First-principles data

Within LAK, Li₇P₅ (space group P4̄3m) is found to have a calculated band gap E_g of 0.33 eV.

Within DFT-r2SCAN, Na₂Mn₅F₁₂ (space group P1) is found to have a calculated band gap E_g of 2.85 eV.

Within DFT-r2SCAN, TmCd₃ (space group Cmcm) (spin-unpolarized) (remark: 4f levels left out) is found to have a calculated band gap E_g of 0.00 eV.

Within DFT-HSE06, cesium vanadium trichloride (space group P6₃/mmc) is found to have a calculated band gap E_g of 4.35 eV.

InSnCl₅ (space group P2₁) was studied in HSEsol, where its calculated band gap E_g equals 3.29 eV.

VCrNiAl₇ (space group I4/mmm) was studied in DFT-r2SCAN, where its calculated band gap E_g equals 0.00 eV.

Within DFT-r2SCAN, LaCuPb (space group P6₃mc) is found to have a calculated band gap E_g of 0.00 eV.

Cu₉Hg₂S₇ (space group C2) was studied in DFT-r2SCAN, where its calculated band gap E_g equals 0.00 eV.

CdInAlTe₄ (space group I4̄) was studied in DD-r2SCANH with spin-orbit coupling, where its calculated band gap E_g equals 2.20 eV.

Ba₂AsCl (space group R3̄m) was studied in HSEsol, where its calculated band gap E_g equals 1.68 eV.

ScInTeSe (space group R3m) was studied in r2SCAN+rVV10, where its calculated band gap E_g equals 0.00 eV.

Within vdW-DF3-opt2, Ca₂ReAlP₂ (space group Ibam) is found to have a calculated band gap E_g of 0.00 eV.

Within DFT-HSE06, RbPdF₃ (space group R3̄m) is found to have a calculated band gap E_g of 3.81 eV.

Within DFT-r2SCAN, Na₂PdGeO₄ (space group P4/nmm) (spin-unpolarized) is found to have a calculated band gap E_g of 1.60 eV.

Within DFT-HSE06, NaSbSe₂ (space group C2/c) is found to have a calculated band gap E_g of 0.84 eV. Measurements on NaSbSe2 (Fm-3m) find a band gap of 1.3 eV (298 K, approximate).

Within DFT-r2SCAN, D019 ZrNi₃ (spin-unpolarized) is found to have a calculated band gap E_g of 0.00 eV.